DFT results

PBEsol predicts that Mg3Rh2PtIn3 (space group P-62m) has a formation energy of -0.46 eV/atom.
rSCAN gives Cu1 Pt1 Sb2 (space group P3̄m1, no. 164) (remark: doubtful: it includes the strain energy of another functional's geometry) a formation energy of -0.26 eV/atom.
MACE-MPA-0 (machine-learned potential) predicts that TiMo (space group Imma) has a formation energy of -0.14 eV/atom.
PBEsol predicts that Ca1 Cd1 O1 S1 (space group P6₃mc, no. 186) has a formation energy of -1.74 eV/atom.
TM predicts that Mn2 Mo1 Pt1 (space group P4/mmm, no. 123) (remark: doubtful: it relaxed to a cell whose proportions differ from the given one's by over 8%) has a formation energy of -0.13 eV/atom.
SevenNet-l3i5 (machine-learned potential) predicts that Hg1 Mg2 Te6 Zn3 (space group P3m1, no. 156) has a formation energy of -0.55 eV/atom.
MS2 gives LiTaOsSn (space group F-43m) a formation energy of -0.31 eV/atom.
BEEF-vdW predicts that Ca1 La1 Pt1 (space group Cmcm, no. 63) has a formation energy of -0.78 eV/atom.
HSE06 predicts that Ir2 Pt1 Sc4 (space group R3̄m, no. 166) has a formation energy of -1.15 eV/atom.
PBEsol predicts that Sc5FePo6 (space group P-31m) (remark: not the ground state) has a formation energy of -0.64 eV/atom.
SCAN gives H4 S2 Se1 Te1 Y4 (space group C2/m, no. 12) (remark: doubtful: it includes the strain energy of another functional's geometry) a formation energy of -1.60 eV/atom.
MACE-MPA-0 (machine-learned potential) gives Al6 Sc2 Y1 (space group P6/mmm, no. 191) a formation energy of -0.46 eV/atom.
TPSS gives N1 Sn4 (space group Cmmm, no. 65) a formation energy of 0.23 eV/atom.
r²SCAN+SOC predicts that Ac1 Na2 S4 Y1 (space group P2/m, no. 10) has a formation energy of -2.12 eV/atom.
BLYP+D3(BJ) predicts that ordered CaGe₀.₅Si₀.₅N₂ (space group I4̄, no. 82) (remark: doubtful: it includes the strain energy of another functional's geometry) has a formation energy of -1.36 eV/atom.
PBEsol+D3 predicts that Br1 O4 P3 (space group P4/mmm, no. 123) has a formation energy of -0.93 eV/atom.
r2SCAN predicts that As2 In3 P1 (space group Pmm2, no. 25) has a formation energy of -0.38 eV/atom.
SCAN+rVV10 predicts that Ag1 Cu1 O4 V2 (space group P6̄m2, no. 187) (remark: doubtful: it includes the strain energy of another functional's geometry) has a formation energy of -1.83 eV/atom.
HSE06+D3(BJ) gives Pt2 S6 Sn1 (space group C2/m, no. 12) a formation energy of -0.57 eV/atom.
PBEsol predicts that Sc2 Se1 Si1 (space group R3̄m, no. 166) has a formation energy of -1.22 eV/atom.
SCAN predicts that Hf3TaN4 (space group P4/mmm) has a formation energy of -1.70 eV/atom.
r2SCAN gives ordered Ta₂W₀.₅Mo₀.₅Ru (space group Amm2, no. 38) a formation energy of -0.37 eV/atom.
rVV10 gives AlGaTe2 (space group Cm) a formation energy of -0.37 eV/atom.
PBEsol gives Al5 Rh3 (space group P4mm, no. 99) a formation energy of -0.51 eV/atom.
LDA predicts that Ba2 La1 O6 Ru1 (space group P1̄, no. 2) (remark: not the ground state; doubtful: it includes the strain energy of another functional's geometry) has a formation energy of -2.75 eV/atom.
SevenNet-l3i5 (machine-learned potential) gives Ag1 Ca2 Ge4 Mn3 (space group C222, no. 21) a formation energy of -0.34 eV/atom.
RPA@r²SCAN predicts that HfPtS2Se2 (space group C2/m) has a formation energy of -0.94 eV/atom.
r²SCAN+SOC gives Nb5 Pt1 (space group C2/m, no. 12) a formation energy of -0.28 eV/atom.
vdW-DF2 gives Ba1 La2 O6 Ti1 (space group C2/m, no. 12) (remark: doubtful: it includes the strain energy of another functional's geometry) a formation energy of -3.46 eV/atom.
PET-MAD-S 1.6 (machine-learned potential) gives Al1 Ba1 In1 Se2 Te2 (space group Ama2, no. 40) a formation energy of -1.20 eV/atom.
LDA predicts that C1 Hf3 N3 Zr1 (space group Pm3̄m, no. 221) has a formation energy of -1.92 eV/atom.
r2SCAN predicts that CaPb2WO6 (space group C2/m) has a formation energy of -2.17 eV/atom.